First-principles data

According to PBEsol at r2SCAN's lattice, interstitial H in wurtzite GaN (P63mc) (charge +1, C3v symmetry) has a length of the defect's H-N bond of 1.023 angstrom.